Simulation summary

## amorphous Ga-Zn oxide (Ga:Zn = 5:1), Ga atom (bonded to 5 O; 3.50 Å from the defect) at an O vacancy holding one H (charge +1; as H on metal; the missing O was bonded to 3 Ga; nearest metals Ga at 1.8 Å, Ga at 2.0 Å, Ga at 2.0 Å, Zn at 3.2 Å and Ga at 3.4 Å)
LAK on r2SCAN geometries results
remark: such values missed their lab check; a learned potential made the glass; includes a lasting rearrangement of the glass
quadrupole coupling C_Q of ⁷¹Ga: 36.8 MHz

## (101) surface of α-cristobalite SiO2 with a single-silanol density of 4.9 nm⁻², Ge atom (bonded to 2 H, and to O of the surface) of intact adsorbed GeH2, coverage 0.61 per nm²
HSE06 ΔSCF on r2SCAN+rVV10 geometries results
remark: not checked against measurements; a 3p hole stands in for the 3d one; at best metastable, as a reacted form is lower
core-level Ge 3d5/2 binding-energy shift (relative to Ge bonded to 2 H in gaseous GeH2): -1.72 eV

## TiO2 in the rutile structure with Mg on 1 of the Ti sites and 1 O site left vacant in 12 formula units, lowest arrangement found, stress-free, space group Pm, the ideal rutile cell's axes a ≤ b
PBEsol results
remark: the same calculation in r2SCAN+rVV10 missed its lab check; the cell is polar, so this may be a frozen ferroelectric's response; undoped rutile TiO2 comes out much too soft
soft-mode frequency along a: 86 cm-1
soft-mode frequency along b: 86 cm-1
soft-mode frequency along c: 36 cm-1
soft-mode share of the ionic permittivity along a: 0.10
soft-mode share of the ionic permittivity along b: 0.10
soft-mode share of the ionic permittivity along c: 0.41

## NH2/NH-terminated β-Si3N4(0001) (6.0 NH2/nm², 6.0 NH/nm²), etch step (*N)2(*NH)Si(OCH3) + HF(g) + H2O(g) → (*N)2SiF(OCH3)···*NH2 + H2O(g) (HF adding across the Si-N back bond (to *NH), with H2O as the proton's relay), 1.50 nm² cell
HSE06-D3(BJ)//r2SCAN+rVV10 results
remark: not checked against measurements
co-adsorption energy of both molecules before reaction (negative if bound): -1.23 eV
reaction energy (from the separated reactants to the separated products): 0.36 eV
reaction energy (from the separated reactants to the adsorbed products, before desorption): -0.12 eV
desorption energy of the gaseous product: 0.48 eV